Calculated properties

crystal; case; method; remark; equilibrium charge state for EF = E_VBM of a-La2O3 [e]; q at EF = E_CBM of amorphous La2O3 [e]
O vacancy near the amorphous La2O3/amorphous SiO2 interface; 1.8 angstroms inside the La2O3 (amorphous) from interface 1; HSE06 hybrid DFT; "one site in one model; shallow levels aren't counted; the defect moves or rebonds away from this site; a lower structure may be missing"; 2; 0.00
hydrogen interstitial near the heterointerface of an amorphous La2O3 film on amorphous HfO2; 3.8 Å inside a-HfO2 from interface 1, coordinated by 1 O (q = +1) or by 2 Hf and 2 La (q = -1); HISS; "one site in one model; shallow levels aren't counted; its depth differs with its charge"; 1; -1